First-principles data

Formula & Case & Method & Length of the Ta–O bond to the leaving group [Å] & Imag. freq. (abs. value) [cm⁻¹] \\
\hline
third transition state in the aqueous cleavage of the Ta-O bond of TaO(OH)2-OTaO(OH)2 (a cluster model of Ta2O5) by acetic acid & 3 further explicit waters, etchant at 1 mol/L, a path on which the metal first binds the new group; at this point: H transfer & B3LYP-D4/C-PCM & 2.309 & 657 \\